Computed values

CaWO4 (space group C2/c), Sb substituting for W, 1 in 4 by DFT-r2SCAN => net spin moment of the cell 1 μB, largest spin moment on one atom 0.229 μB
TaAl2C2 (space group P63/mmc), neutral B interstitial, 40-atom cell, from the pure elements by DFT-r2SCAN (remark: doubtful: it includes the strain energy of another functional's geometry) => defect formation energy 1.7 eV
niobium selenide Nb5Se2 (space group I4/mmm), antimony replacing niobium (Sb(Nb)) (8-fold site), 1 in 25 by r²SCAN+D3(BJ) => lattice constant a 3.365 Å, lattice constant c 23.10 Å, mean distance from the doped site to its 8 nearest neighbours 2.915 Å, change in volume per atom 0.154 %
platinum nickel oxide PtNi3O6 (space group R3), neutral platinum antisite on the nickel site (Pt(Ni)) (site 2 of 3), 40-atom cell by r²SCAN+rVV10 => net spin moment of the cell 4 μB, largest spin moment on one atom 1.634 μB
Sr2Ir4ZnSn3 (space group P-4m2), neutral Ir vacancy (site 2 of 3), 30-atom cell, from the pure elements by rev-vdW-DF2 (remark: doubtful: it includes the strain energy of another functional's geometry) => defect formation energy -0.1 eV
Ag4SnSe5, (001) film, about 8 Å thick, with Pb for the outermost Sn by SOGGA => work function 4.6 eV
ordered MgS0.5Te0.5 (11-20) surface (space group R3m), 10.6 Å film by DFT-r2SCAN => ionization energy 5.8 eV
intermetallic MoRh2Co (100) surface (space group I4/mmm), 7.5 Å film by DFT (LDA) (remark: doubtful: it includes the strain energy of another functional's geometry) => surface energy 3.4 J/m2
hafnium zirconium molybdenum silicide HfZrMoSi2 (space group Cmmm) by PET-MAD-S 1.6 (machine-learned potential) => volume 17 Å³/atom
Tl3SCl (space group C2/m), indium replacing thallium (In(Tl)) (next to 3 S), 1 in 18 by r²SCAN+rVV10 => lattice constant a 12.22 Å, lattice constant b 4.062 Å, lattice constant c 12.09 Å, mean distance from the doped site to its 3 nearest neighbours 2.686 Å, change in volume per atom -0.569 %
intermetallic Ti2Ag (space group I4/mmm), arsenic replacing titanium (As(Ti)), 1 in 18 by DFT-PBEsol => substitution energy -1.1 eV
Na2FrSbS4 (space group I-42m), silicon replacing antimony (Si(Sb)), 1 in 4 by BEEF-vdW (remark: doubtful: it includes the strain energy of another functional's geometry) => substitution energy -0.7 eV
intermetallic Ba2Ag3In4Ga (space group P-4m2), neutral barium vacancy (V(Ba)), 30-atom cell, from the pure elements by DFT-HSE06 (remark: doubtful: it includes the strain energy of another functional's geometry) => defect formation energy 3.2 eV
RuPb2 (space group I4/mcm) by OFR2 => volume 21 Å³/atom
hafnium zirconium cobalt silicide HfZrCoSi2 (space group I-4m2) by DFT-PBEsol (remark: without LO-TO splitting) => top optical phonon 512 cm-1
Nb3CN2 (space group P21), H substituting for N (site 1 of 2), 1 in 8 by r²SCAN+SOC => substitution energy 2.6 eV
strontium ruthenium germanide SrRuGe3 (space group I4mm) by r²SCAN+SOC => energy of formation -0.4 eV/atom
Hf4NiAl (space group P4/mcc), (101) surface, 8.1 Å film by DFT (LDA) => density of states within about 0.2 eV of the Fermi level 1.109 states/eV per atom
NiPt2Ag5 (space group Cmmm) by EAM (force field) => transverse speed of sound in a polycrystal 1.824 km/s, elastic Debye temperature 245.7 K
intermetallic Au3Sn2Bi2 (space group C2/m) by DFT-r2SCAN => shortest distance between two atoms 2.756 Å
intermetallic TiMoNi2Al4 (space group Pmm2) by DFT-r2SCAN => density of states within about 0.4 eV of the Fermi level 0.618 states/eV per atom
InSbSTe2 (space group Pm), sheet, 2 layers by MS-PBEl (remark: doubtful) => electron affinity 5.1 eV
NiBF5 (space group C2/c), oxygen replacing fluorine (O(F)) (site 1 of 3), 1 in 20 by DFT-PBEsol (remark: not the ground state) => substitution energy 2.2 eV
Ti2NbCo, (110) film, about 8 Å thick (on the ordered crystal's own axes), with Ir for the outermost Co by DFT-r2SCAN => density of states within about 0.2 eV of the Fermi level 1.007 states/eV per atom